Computed values

| Crystal | Space group | Theory | Remark | Result |
|---|---|---|---|---|
| Ga2Te3 | I41md | HSE06 with spin–orbit coupling | - | intrinsic σ/τ along the a axis at 900 K 0.0013 ×10¹⁸ per Ω m s; intrinsic σ/τ along c at 900 K 0.00079 ×10¹⁸ per Ω m s |
| monoclinic BiScS3 | P21/m | HSE06 with spin–orbit coupling | - | largest principal value of the undoped σ/τ tensor at 900 K 0.0023 ×10¹⁸ per Ω m s; intrinsic conductivity per relaxation time σ/τ at 900 K along the second most conductive axis 0.0019 ×10¹⁸ per Ω m s; undoped electrical conductivity normalised by relaxation time τ (third principal axis, 900 K) 0.00043 ×10¹⁸ per Ω m s |
| hexagonal CaZnSn | P63mc | r2SCAN with spin–orbit coupling | The undoped crystal's own electrons and holes change the coefficient by 10 μV/K or more up to 10²⁰ per cm³ at 300 K, up to 10²⁰ at 600 K and up to 10²⁰ at 900 K, and the second set's often at heavier doping and lower temperature too. Those values, of which some even have their sign reversed, hang on the overlap, and on giving electrons and holes the same relaxation time. r2SCAN can close a real gap | intrinsic σ/τ along the a axis at 300 K 64 ×10¹⁸ per Ω m s; intrinsic σ/τ along the a axis at 600 K 67 ×10¹⁸ per Ω m s; intrinsic σ/τ along the a axis at 900 K 72 ×10¹⁸ per Ω m s; intrinsic σ/τ along c at 300 K 33 ×10¹⁸ per Ω m s; intrinsic σ/τ along c at 600 K 34 ×10¹⁸ per Ω m s; intrinsic σ/τ along c at 900 K 37 ×10¹⁸ per Ω m s |
| PbCl2-type ThS2 | Pnma | r2SCAN with spin–orbit coupling | - | intrinsic σ/τ at 900 K 0.0013 ×10¹⁸ per Ω m s |
| orthorhombic NbIrSi | Pnma | HSE06 with spin–orbit coupling | - | intrinsic σ/τ at 300 K 61 ×10¹⁸ per Ω m s; intrinsic σ/τ at 600 K 63 ×10¹⁸ per Ω m s; intrinsic σ/τ at 900 K 64 ×10¹⁸ per Ω m s |
| monoclinic YCu2ScTe4 | P2/m | r2SCAN with spin–orbit coupling | The undoped crystal's own electrons and holes change the coefficient by 10 μV/K or more up to 10¹⁸ per cm³ at 300 K, up to 10¹⁹ at 600 K and up to 10²⁰ at 900 K, and the second set's often at heavier doping and lower temperature too. Those values hang on the gap, and on giving electrons and holes the same relaxation time. r2SCAN usually makes a gap too narrow. HSE06 gives these bands a gap of 0.49 eV | largest principal value of the undoped σ/τ tensor at 300 K 0.12 ×10¹⁸ per Ω m s; largest principal value of the undoped σ/τ tensor at 600 K 1.1 ×10¹⁸ per Ω m s; largest principal value of the undoped σ/τ tensor at 900 K 2.8 ×10¹⁸ per Ω m s; intrinsic conductivity per relaxation time σ/τ at 300 K along the second most conductive axis 0.049 ×10¹⁸ per Ω m s; intrinsic conductivity per relaxation time σ/τ at 600 K along the second most conductive axis 0.52 ×10¹⁸ per Ω m s; intrinsic conductivity per relaxation time σ/τ at 900 K along the second most conductive axis 1.6 ×10¹⁸ per Ω m s |
| In3AlSb4 | I-42m | HSE06 with spin–orbit coupling | - | intrinsic σ/τ at 600 K 0.0049 ×10¹⁸ per Ω m s; intrinsic σ/τ at 900 K 0.070 ×10¹⁸ per Ω m s |
| trigonal WSeS | P-3m1 | HSE06 with spin–orbit coupling | - | intrinsic σ/τ at 600 K 0.00077 ×10¹⁸ per Ω m s; intrinsic σ/τ at 900 K 0.026 ×10¹⁸ per Ω m s |
| trigonal Ag2InGaO4 | P-3m1 | r2SCAN with spin–orbit coupling | The undoped crystal's own electrons and holes change the coefficient by 10 μV/K or more up to 10¹⁸ per cm³ at 600 K and up to 10¹⁹ at 900 K, and the second set's often at heavier doping and lower temperature too. Those values, of which some even have their sign reversed, hang on the gap, and on giving electrons and holes the same relaxation time. r2SCAN usually makes a gap too narrow. HSE06 gives these bands a gap of 1.74 eV | intrinsic σ/τ along the a axis at 600 K 0.0041 ×10¹⁸ per Ω m s; intrinsic σ/τ along the a axis at 900 K 0.10 ×10¹⁸ per Ω m s; intrinsic σ/τ along c at 600 K 0.0056 ×10¹⁸ per Ω m s; intrinsic σ/τ along c at 900 K 0.14 ×10¹⁸ per Ω m s |
| YBi2O4Br | P4/mmm | r2SCAN with spin–orbit coupling | - | intrinsic σ/τ along the a axis at 900 K 0.00046 ×10¹⁸ per Ω m s; intrinsic σ/τ along c at 900 K 0.00028 ×10¹⁸ per Ω m s |
| monoclinic ordered SnSe0.5S1.5 | Pm | r2SCAN with spin–orbit coupling | The undoped crystal's own electrons and holes change the coefficient by 10 μV/K or more up to 10¹⁸ per cm³ at 900 K, and the second set's often at heavier doping and lower temperature too. Those values hang on the gap, and on giving electrons and holes the same relaxation time. r2SCAN usually makes a gap too narrow. HSE06 gives these bands a gap of 1.75 eV | largest principal value of the undoped σ/τ tensor at 900 K 0.0072 ×10¹⁸ per Ω m s; intrinsic conductivity per relaxation time σ/τ at 900 K along the second most conductive axis 0.0054 ×10¹⁸ per Ω m s; undoped electrical conductivity normalised by relaxation time τ (third principal axis, 900 K) 0.0022 ×10¹⁸ per Ω m s |
| orthorhombic YSeS | Immm | r2SCAN with spin–orbit coupling | The undoped crystal's own electrons and holes change the coefficient by 10 μV/K or more up to 10¹⁸ per cm³ at 600 K and up to 10²⁰ at 900 K, and the second set's often at heavier doping and lower temperature too. Those values, of which some even have their sign reversed, hang on the gap, and on giving electrons and holes the same relaxation time. r2SCAN usually makes a gap too narrow. HSE06 gives these bands a gap of 1.24 eV | intrinsic σ/τ along the a axis at 600 K 0.014 ×10¹⁸ per Ω m s; intrinsic σ/τ along the a axis at 900 K 0.21 ×10¹⁸ per Ω m s; intrinsic electrical conductivity in the b direction divided by the relaxation time at 600 K 0.095 ×10¹⁸ per Ω m s; intrinsic electrical conductivity in the b direction divided by the relaxation time at 900 K 1.5 ×10¹⁸ per Ω m s; intrinsic σ/τ along c at 600 K 0.00055 ×10¹⁸ per Ω m s; intrinsic σ/τ along c at 900 K 0.0087 ×10¹⁸ per Ω m s |